First-principles data

r²SCAN predicts that tetragonal Nd₂O₂Te [I4/mmm] (calculated at 300 K) has a lattice thermal conductivity along the a axis within a single 100 nm grain of 7.0 W m-1 K-1, a b-axis lattice thermal conductivity of a single 100 nm grain of 7.0 W m-1 K-1 and a c-axis κ_ph within one 100 nm crystallite of 2.0 W m-1 K-1.
r2SCAN+rVV10 gives ZnIn4P4S [R3m] (at 600 K) a lattice thermal conductivity along the a axis within a single 100 nm grain of 3.1 W m-1 K-1, a b-axis lattice thermal conductivity of a single 100 nm grain of 3.1 W m-1 K-1 and a c-axis κ_ph within one 100 nm crystallite of 2.3 W m-1 K-1.